DFT results

When tetragonal Ga$_{4}$Fe$_{3}$Mn (space group P4/mmm) is calculated with DFT (r2SCAN), the net spin moment is 1.10 μ_B/atom. We ran DFT (PBEsol) on CoAl2SO8 (space group Cmmm) (+0.8% biaxial strain in the (001) plane) and found that its net spin moment is 0.08 μ_B/atom. When triclinic C$_{14}$H$_{10}$Cl$_{4}$FeO$_{2}$S$_{7}$ (space group P$\bar{1}$) is calculated with r2SCAN+D3(BJ), the net spin moment is 0.13 μ_B/atom. We ran SOGGA on orthorhombic Ni$_{5}$Mn$_{3}$ (space group Cmmm) and found that its net spin moment is 1.64 μ_B/atom. When Ru6Cd5P (space group Immm) (at 20 GPa) is calculated with DFT (r2SCAN), the net spin moment is 0.32 μ_B/atom. We ran DFT (r2SCAN) on monoclinic Co$_{7}$Hf$_{2}$ (space group C2/m) and found that its net spin moment is 1.11 μ_B/atom. We ran rev-vdW-DF2 on tetragonal FeGeO$_{2}$ (space group P4/nmm) (in the unit cell of SnGeO$_{2}$) and found that its net spin moment is 0.76 μ_B/atom. We ran PBEsol+SOC on hexagonal Ni$_{5}$Pu (space group P6/mmm) (+1% equibiaxial strain in (0001)) (remark: doubtful) and found that its net spin moment is 0.18 μ_B/atom. We ran DFT (LDA) on tetragonal Al$_{2}$CoPt$_{2}$MnTi$_{2}$ (space group P$\bar{4}$m2) and found that its net spin moment is 0.03 μ_B/atom. When triclinic C$_{14}$H$_{22}$CuN$_{4}$ (space group P$\bar{1}$) (at 0.5 GPa) is calculated with rVV10 (remark: doubtful: the cell isn't fully relaxed), the net spin moment is 0.02 μ_B/atom. We ran DFT (PBEsol) on trigonal CrRbSe$_{2}$O$_{8}$ (space group P$\bar{3}$) and found that its net spin moment is 0.25 μ_B/atom. We ran DFT (PBEsol) on GdHgGa (space group P63/mmc) and found that its net spin moment is 2.46 μ_B/atom. When Ti2ZrMoSe8 (space group C2/m) (+3% biaxial strain in the (100) plane) is calculated with rVV10, the net spin moment is 0.17 μ_B/atom. When trigonal Al$_{5}$Ni$_{4}$Co (space group P3m1) (at 4 GPa) is calculated with hybrid DFT (HSE06), the net spin moment is 0.24 μ_B/atom. We ran DFT (r2SCAN) on trigonal Co$_{8}$MoNb$_{2}$Ta (space group P3m1) (at 5 GPa) (remark: doubtful) and found that its net spin moment is 1.18 μ_B/atom. When tetragonal Fe$_{2}$Na$_{2}$OSe$_{2}$ (space group I4/mmm) (parallel spins) is calculated with hybrid DFT (HSE06), the net spin moment is 1.14 μ_B/atom. We ran DFT (r2SCAN) on Sc4MnRu (space group Pmmn) and found that its net spin moment is 0.63 μ_B/atom. We ran r2SCAN+SOC on trigonal AuNi$_{2}$ (space group P$\bar{3}$m1) (in the unit cell of Rh$_{2}$Au) (remark: doubtful) and found that its net spin moment is 0.50 μ_B/atom. When monoclinic PtVTiS$_{6}$ (space group Cm) ((010)-plane biaxial strain: -3%, cell clamped out of plane) is calculated with DFT (LDA), the net spin moment is 0.10 μ_B/atom. We ran HSE03 on tetragonal Ag$_{2}$Pt$_{9}$Cr (space group P4/mmm) (FM spin arrangement) and found that its net spin moment is 0.27 μ_B/atom. We ran optB88-vdW on rhombohedral ZnCu$_{2}$Ni$_{2}$ (space group R$\bar{3}$m) and found that its net spin moment is 0.15 μ_B/atom. When trirutile Ta$_{2}$CuO$_{6}$ is calculated with PBEsol+SOC, the net spin moment is 0.11 μ_B/atom. We ran r2SCAN+rVV10 on α-Fe$_{2}$O$_{3}$ (at 5 GPa) (remark: doubtful: the run may have ended in a false, metastable or unconverged electronic or spin state) and found that its net spin moment is 1.20 μ_B/atom. Experiment gives Fe2O3 (α (hematite), R-3c) at ambient pressure a saturation moment per atom of 0.002 μB (in a saturating field, along perpendicular to [111], weak ferromagnetic moment of canted antiferromagnet). We ran OFR2 on Co2PtNiSi4 (space group Amm2) and found that its net spin moment is 0.10 μ_B/atom.